{"formula": "cubic perovskite AlBiO3", "sg": "Pm-3m", "case": "initialized in the R-3m phase", "xc": "GGA-PBEsol", "mean atomic volume [A^3/atom]": 10.6}
{"formula": "NbTi2N3", "sg": "Cmmm", "xc": "MACE-MPA-0 (machine-learned potential)", "mean atomic volume [A^3/atom]": 10.0}